Simulation summary

crystal & space group & theory & modulus of rigidity (G) [GPa] & Young's modulus E [GPa] & negative ratio of transverse to axial strain & ρ [g/cm3] & bulk modulus B [GPa] & universal anisotropy \\
\hline
MoCo3Al2 & P4/mmm & r2SCAN meta-GGA & 124 & 300 & 0.21 & 7.50 & 170 & 0.64 \\
Sr2Pd3P3 & Immm & r2SCAN meta-GGA & 48.5 & 125 & 0.29 & 6.37 & 98.3 & 0.09 \\
MnFeSi2 & P21 & r2SCAN meta-GGA & 118 & 294 & 0.25 & 6.11 & 193 & 0.03 \\
Bi4CoS7 & C2/m & r2SCAN meta-GGA & 21.1 & 53.5 & 0.27 & 6.37 & 37.6 & 1.1 \\
CaMg3Ag2 & P6/mmm & r2SCAN meta-GGA & 24.4 & 62.3 & 0.28 & 3.98 & 45.3 & 0.27 \\
La3BiN & Pm-3m & r²SCAN+rVV10 & 42.1 & 107 & 0.27 & 8.04 & 77.3 & 0.11 \\
Gd4PdCd & F-43m & r2SCAN meta-GGA & 24.0 & 62.9 & 0.31 & 8.50 & 54.6 & 0.01 \\
3R-Pr5Ni19 & - & r2SCAN meta-GGA & 56.9 & 150 & 0.32 & 8.74 & 140 & 0.13 \\
SrCu2Ga & R-3m & r2SCAN meta-GGA & 28.4 & 73.7 & 0.30 & 5.70 & 58.0 & 3.1 \\
Zr6MoRh & I4/mmm & r2SCAN meta-GGA & 44.3 & 118 & 0.33 & 7.55 & 114 & 0.44 \\
LaAg2Al5 & Immm & r2SCAN meta-GGA & 43.9 & 113 & 0.28 & 5.20 & 86.7 & 0.18 \\
nickel monogermanide & P6/mmm & r2SCAN meta-GGA & 64.4 & 169 & 0.31 & 7.84 & 152 & 0.10 \\
LaFeGa & C2/m & r2SCAN meta-GGA & 28.2 & 72.4 & 0.29 & 6.78 & 53.5 & 3.0 \\
Sr4MgFe2O6S2 & P-4m2 & r2SCAN meta-GGA & 52.5 & 132 & 0.26 & 4.43 & 89.1 & 0.15 \\
TiRhCuIn & F-43m & r2SCAN meta-GGA & 38.3 & 106 & 0.39 & 8.91 & 162 & 1.8 \\
La3Pd4Ga2 & C2/m & r2SCAN meta-GGA & 21.4 & 59.4 & 0.39 & 8.15 & 85.3 & 0.81 \\